Computed values

a-In–Ga–Zn–O with cation ratio In:Ga:Zn = 2:1:3, O atom (bonded to 2 In and 2 Zn; 3.80 Å from the defect) at interstitial H (charge -1; as H on metal; nearest metals In at 1.8 Å, Zn at 2.4 Å, Zn at 2.5 Å, In at 2.8 Å and Zn at 3.0 Å) by r2SCAN meta-GGA (remark: such values missed their lab check; a learned potential made the glass; usually not the lowest form at this charge) -> oxygen-17 quadrupolar coupling C_Q 1.45 MHz, quadrupole asymmetry parameter η 0.40
bare GaN(10-10), ordered monolayer of the phosphonic acid C2H7O3P (R-PO(OH)2 → RPO3H* + H*, R = ethyl, H* on a surface anion), 2.43 molecules per nm², 2 per cell by BEEF-vdW on rev-vdW-DF2 geometries (remark: not checked against measurements; protons moved, so the layer isn't quite the equation's product) -> ΔE_rxn per molecule (vs uncoated surface + gas, negative if favourable) -4.87 eV
near-interface Si vacancy in HfO₂/Si(001), 3.0 Å into the Si from interface 2, the lower (001) face of Si against HfO2, at a site bonded to 4 Si, Fermi level at the VBM of Si, against Si by HISS (remark: one site in one model; not checked against measurements) -> formation energy of the -1 charge state 5.06 eV, formation energy of the -2 charge state 6.74 eV
tetragonal Al₃Ru₂ [#139], random substitution of aluminum by chlorine, defect-to-lattice-site ratio 6.0:100, corresponding to 10% of the aluminum positions by r2SCAN on PBEsol geometries -> g(EF), electronic density of states per atom at the Fermi level 0.20 states/(eV atom)
an extra Na atom in amorphous Pd80Si20, relaxed from the largest voids, mean over sites by PBEsol on r2SCAN geometries (remark: the same calculation in r2SCAN missed its lab check; a learned potential made the glass; single hops understate the barrier to diffusion) -> minimum migration energy for one hop 0.96 eV
m-HfO₂, V_O–S_O complex, 3-fold Hf-coordinated O site (mean distance 2.08 Å) and 3-fold Hf-coordinated O site (mean distance 2.08 Å), total magnetic moment 1 μB for q = -1 and 0 μB for q = -2 by r2SCAN meta-GGA (remark: it has rearranged away from the named sites; one charge is never the lowest (negative U)) -> mass-weighted lattice relaxation ΔQ between the -1 and -2 charge states 2.82 amu^½ Å, largest single-atom relaxation between charge states -1 and -2 0.11 Å
4H-CSi, Hᵢ–Sc_Si complex, ground-state structure at each charge state q by r2SCAN meta-GGA (remark: not checked against measurements) -> (2−/0) transition level above the valence band 2.17 eV, pressure coefficient of the (0/-2) charge transition level with respect to the valence band edge 5 meV/GPa, pressure coefficient of the (0/-2) transition level relative to the conduction band, as depth below the CBM -2 meV/GPa
α-cristobalite SiO2(101) with 4.9 single silanols per nm², reaction O-Si(OEt)3* + H2O2 → O-Si(OEt)2(OOH)* + EtOH (co-reactant's ligand exchange; following O-H* + Si(OEt)4 → O-Si(OEt)3* + EtOH; the grafted Si is bonded to one O of the surface), 1.63 nm² cell by transition-state theory on HSE06-D3(BJ)//r2SCAN+rVV10 with a CCSD(T) cluster correction (remark: r2SCAN+rVV10 missed its lab check on barriers; a lower path may exist; this method's largest rise lies between other states) -> log10(r/s⁻¹) per free site from the gas at 1 Torr and 100 °C -8.1, log10(r/s⁻¹) per free site from the gas at 1 Torr and 200 °C -6.2, log10(r/s⁻¹) per free site from the gas at 1 Torr and 300 °C -4.9, log10(r/s⁻¹) per free site from the gas at 1 Torr and 400 °C -4.0, log10 of the rate constant (s⁻¹) for reaction from the adsorbed state at 100 °C -4.3, log10 of the rate constant (s⁻¹) for reaction from the adsorbed state at 200 °C -0.8